Simulation summary

1. Fe₅AlB₂ in I4/mcm: r2SCAN meta-GGA self-consistent anisotropy field in r2SCAN -1.3 T, self-consistent magnetic hardness κ in r2SCAN 0.00, self-consistent bound on the energy product in r2SCAN 0 kJ/m³, magnetisation μ0M in r2SCAN 1.63 T
2. MgMnCo₃Ge in P6₃mc: r2SCAN meta-GGA self-consistent anisotropy field in r2SCAN 2.6 T, self-consistent magnetic hardness κ in r2SCAN 1.01, self-consistent bound on the energy product in r2SCAN 329 kJ/m³, magnetisation μ0M in r2SCAN 1.29 T
3. Mn₂Te₃ in P3̄1c: r2SCAN meta-GGA self-consistent anisotropy field in r2SCAN 11.8 T, self-consistent magnetic hardness κ in r2SCAN 2.91, self-consistent bound on the energy product in r2SCAN 97 kJ/m³, magnetisation μ0M in r2SCAN 0.70 T
4. Fe₂OsAl in Imma: r2SCAN meta-GGA self-consistent anisotropy field in r2SCAN 2.5 T, self-consistent magnetic hardness κ in r2SCAN 0.98, self-consistent bound on the energy product in r2SCAN 351 kJ/m³, magnetisation μ0M in r2SCAN 1.33 T